First-principles data

compound  symmetry  method  result  observed
Mg3HgTe4  P-43m  Boltzmann equation in the hybrid HSE06  coherence fraction κ<sub>C</sub>/κ<sub>L</sub> at 300 K (HSE06, BTE) 2.85 %; max/min LTC anisotropy at 300 K (DFT-HSE06 + BTE) 1.00; min. principal κ<sub>L</sub> (300 K, BTE, HSE06) 3.06 W/(m·K); phonon ⟨Γ/ω⟩ at 300 K (HSE06, BTE) 1.59 %; HSE06-BTE ⟨κ<sub>l</sub>⟩ at 300 K 3.06 W/(m·K); isotropically averaged κ<sub>ph</sub> for 20 nm grains at 300 K at the HSE06 level 1.07 W/(m·K)  -
HgCrTeO<sub>6</sub>  C2/c, no. 15  Boltzmann equation in the hybrid HSE06  coherence fraction κ<sub>C</sub>/κ<sub>L</sub> at 300 K (HSE06, BTE) 4.47 %; phonon ⟨Γ/ω⟩ at 300 K (HSE06, BTE) 1.91 %  -
Ca<sub>2</sub>Zr<sub>7</sub>O<sub>16</sub>  R-3, no. 148  Boltzmann equation in the hybrid HSE06  coherence fraction κ<sub>C</sub>/κ<sub>L</sub> at 300 K (HSE06, BTE) 17.00 %; max/min LTC anisotropy at 300 K (DFT-HSE06 + BTE) 1.04; min. principal κ<sub>L</sub> (300 K, BTE, HSE06) 4.49 W/(m·K); phonon ⟨Γ/ω⟩ at 300 K (HSE06, BTE) 2.87 %; HSE06-BTE ⟨κ<sub>l</sub>⟩ at 300 K 4.61 W/(m·K); isotropically averaged κ<sub>ph</sub> for 20 nm grains at 300 K at the HSE06 level 2.38 W/(m·K)  -
CaCu2O2  P41212  Boltzmann equation in the hybrid HSE06  coherence fraction κ<sub>C</sub>/κ<sub>L</sub> at 300 K (HSE06, BTE) 6.87 %; max/min LTC anisotropy at 300 K (DFT-HSE06 + BTE) 1.19; HSE06 lattice thermal conductivity along the least conductive direction at 300 K 4.19 W/(m·K); phonon ⟨Γ/ω⟩ at 300 K (HSE06, BTE) 1.58 %; HSE06-BTE ⟨κ<sub>l</sub>⟩ at 300 K 4.45 W/(m·K)  -
Gd<sub>2</sub>WO<sub>6</sub>  P2<sub>1</sub>2<sub>1</sub>2<sub>1</sub>, no. 19  Boltzmann equation in the hybrid HSE06  coherence fraction κ<sub>C</sub>/κ<sub>L</sub> at 300 K (HSE06, BTE) 13.15 %; phonon ⟨Γ/ω⟩ at 300 K (HSE06, BTE) 2.50 %  -
pyrochlore La<sub>2</sub>Zr<sub>2</sub>O<sub>7</sub>  -  Boltzmann equation in the hybrid HSE06  coherence fraction κ<sub>C</sub>/κ<sub>L</sub> at 300 K (HSE06, BTE) 28.18 %; max/min LTC anisotropy at 300 K (DFT-HSE06 + BTE) 1.00; min. principal κ<sub>L</sub> (300 K, BTE, HSE06) 2.10 W/(m·K); phonon ⟨Γ/ω⟩ at 300 K (HSE06, BTE) 5.74 %; orientation-averaged phonon thermal conductivity at 300 K calculated with the HSE06 hybrid functional 2.1 W/(m·K)  thermal conductivity 1.56 W/(m K) (pyrochlore)
Sc<sub>4</sub>Zr<sub>3</sub>O<sub>12</sub>  P-1, no. 2  Boltzmann equation in the hybrid HSE06  coherence fraction κ<sub>C</sub>/κ<sub>L</sub> at 300 K (HSE06, BTE) 28.76 %; max/min LTC anisotropy at 300 K (DFT-HSE06 + BTE) 1.29; min. principal κ<sub>L</sub> (300 K, BTE, HSE06) 3.09 W/(m·K); phonon ⟨Γ/ω⟩ at 300 K (HSE06, BTE) 3.54 %; orientation-averaged phonon thermal conductivity at 300 K calculated with the HSE06 hybrid functional 3.45 W/(m·K)  -
BaNi<sub>2</sub>F<sub>6</sub>  P-31m, no. 162  Boltzmann equation in the hybrid HSE06  coherence fraction κ<sub>C</sub>/κ<sub>L</sub> at 300 K (HSE06, BTE) 7.27 %; phonon ⟨Γ/ω⟩ at 300 K (HSE06, BTE) 2.78 %  -
Mg2GaSbN4  Pmn21  Boltzmann equation in the hybrid HSE06  coherence fraction κ<sub>C</sub>/κ<sub>L</sub> at 300 K (HSE06, BTE) 0.32 %; max/min LTC anisotropy at 300 K (DFT-HSE06 + BTE) 1.53; HSE06 lattice thermal conductivity along the least conductive direction at 300 K 50.4 W/(m·K); phonon ⟨Γ/ω⟩ at 300 K (HSE06, BTE) 0.43 %; HSE06-BTE ⟨κ<sub>l</sub>⟩ at 300 K 63.41 W/(m·K)  -
Cd<sub>3</sub>BeS<sub>4</sub>  I-42m, no. 121  Boltzmann equation in the hybrid HSE06  coherence fraction κ<sub>C</sub>/κ<sub>L</sub> at 300 K (HSE06, BTE) 1.21 %; max/min LTC anisotropy at 300 K (DFT-HSE06 + BTE) 1.09; min. principal κ<sub>L</sub> (300 K, BTE, HSE06) 7.02 W/(m·K); phonon ⟨Γ/ω⟩ at 300 K (HSE06, BTE) 1.23 %; orientation-averaged phonon thermal conductivity at 300 K calculated with the HSE06 hybrid functional 7.43 W/(m·K)  -
Tb<sub>3</sub>GaTe<sub>2</sub>  Immm, no. 71  Boltzmann equation in the hybrid HSE06  coherence fraction κ<sub>C</sub>/κ<sub>L</sub> at 300 K (HSE06, BTE) 1.61 %; phonon ⟨Γ/ω⟩ at 300 K (HSE06, BTE) 0.72 %  -
MgGa<sub>2</sub>SnN<sub>4</sub>  I-42m, no. 121  Boltzmann equation in the hybrid HSE06  coherence fraction κ<sub>C</sub>/κ<sub>L</sub> at 300 K (HSE06, BTE) 0.21 %; max/min LTC anisotropy at 300 K (DFT-HSE06 + BTE) 1.04; min. principal κ<sub>L</sub> (300 K, BTE, HSE06) 69.64 W/(m·K); phonon ⟨Γ/ω⟩ at 300 K (HSE06, BTE) 0.40 %; HSE06-BTE ⟨κ<sub>l</sub>⟩ at 300 K 70.65 W/(m·K); isotropically averaged κ<sub>ph</sub> for 20 nm grains at 300 K at the HSE06 level 8.45 W/(m·K)  -
pyrite-type ZnSe<sub>2</sub>  -  Boltzmann equation in the hybrid HSE06  coherence fraction κ<sub>C</sub>/κ<sub>L</sub> at 300 K (HSE06, BTE) 20.46 %; max/min LTC anisotropy at 300 K (DFT-HSE06 + BTE) 1.00; min. principal κ<sub>L</sub> (300 K, BTE, HSE06) 1.49 W/(m·K); HSE06 average phonon linewidth-to-frequency ratio at 300 K 5.5 %; orientation-averaged phonon thermal conductivity at 300 K calculated with the HSE06 hybrid functional 1.49 W/(m·K)  -
Ag<sub>4</sub>SiO<sub>4</sub>  P4<sub>2</sub>/n, no. 86  Boltzmann equation in the hybrid HSE06  coherence fraction κ<sub>C</sub>/κ<sub>L</sub> at 300 K (HSE06, BTE) 19.11 %; max/min LTC anisotropy at 300 K (DFT-HSE06 + BTE) 1.28; min. principal κ<sub>L</sub> (300 K, BTE, HSE06) 1.07 W/(m·K); phonon ⟨Γ/ω⟩ at 300 K (HSE06, BTE) 4.26 %; orientation-averaged phonon thermal conductivity at 300 K calculated with the HSE06 hybrid functional 1.27 W/(m·K)  -
Ca4CdS5  R3m  Boltzmann equation in the hybrid HSE06  coherence fraction κ<sub>C</sub>/κ<sub>L</sub> at 300 K (HSE06, BTE) 2.96 %; max/min LTC anisotropy at 300 K (DFT-HSE06 + BTE) 2.83; min. principal κ<sub>L</sub> (300 K, BTE, HSE06) 2.78 W/(m·K); phonon ⟨Γ/ω⟩ at 300 K (HSE06, BTE) 1.63 %; orientation-averaged phonon thermal conductivity at 300 K calculated with the HSE06 hybrid functional 6.2 W/(m·K)  -
Mg<sub>3</sub>TeO<sub>6</sub>  R-3, no. 148  Boltzmann equation in the hybrid HSE06  coherence fraction κ<sub>C</sub>/κ<sub>L</sub> at 300 K (HSE06, BTE) 8.22 %; max/min LTC anisotropy at 300 K (DFT-HSE06 + BTE) 1.00; min. principal κ<sub>L</sub> (300 K, BTE, HSE06) 7.53 W/(m·K); phonon ⟨Γ/ω⟩ at 300 K (HSE06, BTE) 1.79 %; HSE06-BTE ⟨κ<sub>l</sub>⟩ at 300 K 7.54 W/(m·K); isotropically averaged κ<sub>ph</sub> for 20 nm grains at 300 K at the HSE06 level 3.33 W/(m·K)  -
ZnAlSbTe  R3m, no. 160  Boltzmann equation in the hybrid HSE06  coherence fraction κ<sub>C</sub>/κ<sub>L</sub> at 300 K (HSE06, BTE) 0.00 %; max/min LTC anisotropy at 300 K (DFT-HSE06 + BTE) 1.13; HSE06 lattice thermal conductivity along the least conductive direction at 300 K 14.2 W/(m·K); phonon ⟨Γ/ω⟩ at 300 K (HSE06, BTE) 0.60 %; HSE06-BTE ⟨κ<sub>l</sub>⟩ at 300 K 15.44 W/(m·K)  -
Zn<sub>2</sub>GeSiAs<sub>4</sub>  I-4, no. 82  Boltzmann equation in the hybrid HSE06  coherence fraction κ<sub>C</sub>/κ<sub>L</sub> at 300 K (HSE06, BTE) 1.00 %; max/min LTC anisotropy at 300 K (DFT-HSE06 + BTE) 1.01; min. principal κ<sub>L</sub> (300 K, BTE, HSE06) 19.16 W/(m·K); phonon ⟨Γ/ω⟩ at 300 K (HSE06, BTE) 0.50 %; orientation-averaged phonon thermal conductivity at 300 K calculated with the HSE06 hybrid functional 19.22 W/(m·K)  -
In<sub>2</sub>SnS  I-42d, no. 122  Boltzmann equation in the hybrid HSE06  coherence fraction κ<sub>C</sub>/κ<sub>L</sub> at 300 K (HSE06, BTE) 3.00 %; max/min LTC anisotropy at 300 K (DFT-HSE06 + BTE) 1.13; min. principal κ<sub>L</sub> (300 K, BTE, HSE06) 3.51 W/(m·K); phonon ⟨Γ/ω⟩ at 300 K (HSE06, BTE) 2.10 %; orientation-averaged phonon thermal conductivity at 300 K calculated with the HSE06 hybrid functional 3.8 W/(m·K)  -
BaMgCrF<sub>7</sub>  P2<sub>1</sub>/c, no. 14  Boltzmann equation in the hybrid HSE06  coherence fraction κ<sub>C</sub>/κ<sub>L</sub> at 300 K (HSE06, BTE) 26.00 %; phonon ⟨Γ/ω⟩ at 300 K (HSE06, BTE) 2.80 %  -
Mg<sub>4</sub>CdS<sub>5</sub>  R3m, no. 160  Boltzmann equation in the hybrid HSE06  coherence fraction κ<sub>C</sub>/κ<sub>L</sub> at 300 K (HSE06, BTE) 0.94 %; max/min LTC anisotropy at 300 K (DFT-HSE06 + BTE) 3.55; min. principal κ<sub>L</sub> (300 K, BTE, HSE06) 5.44 W/(m·K); phonon ⟨Γ/ω⟩ at 300 K (HSE06, BTE) 0.85 %; orientation-averaged phonon thermal conductivity at 300 K calculated with the HSE06 hybrid functional 14.7 W/(m·K)  -
Ba<sub>4</sub>PtO<sub>6</sub>  R-3c, no. 167  Boltzmann equation in the hybrid HSE06  coherence fraction κ<sub>C</sub>/κ<sub>L</sub> at 300 K (HSE06, BTE) 12.69 %; max/min LTC anisotropy at 300 K (DFT-HSE06 + BTE) 1.20; HSE06 lattice thermal conductivity along the least conductive direction at 300 K 2.43 W/(m·K); phonon ⟨Γ/ω⟩ at 300 K (HSE06, BTE) 2.22 %; HSE06-BTE ⟨κ<sub>l</sub>⟩ at 300 K 2.59 W/(m·K)  -
MgNi4O8  R-3m  Boltzmann equation in the hybrid HSE06  coherence fraction κ<sub>C</sub>/κ<sub>L</sub> at 300 K (HSE06, BTE) 1.11 %; phonon ⟨Γ/ω⟩ at 300 K (HSE06, BTE) 0.71 %  -
ScAl<sub>3</sub>N<sub>4</sub>  Cm, no. 8  Boltzmann equation in the hybrid HSE06  coherence fraction κ<sub>C</sub>/κ<sub>L</sub> at 300 K (HSE06, BTE) 0.15 %; max/min LTC anisotropy at 300 K (DFT-HSE06 + BTE) 1.51; min. principal κ<sub>L</sub> (300 K, BTE, HSE06) 71.05 W/(m·K); phonon ⟨Γ/ω⟩ at 300 K (HSE06, BTE) 0.32 %; orientation-averaged phonon thermal conductivity at 300 K calculated with the HSE06 hybrid functional 85.21 W/(m·K)  -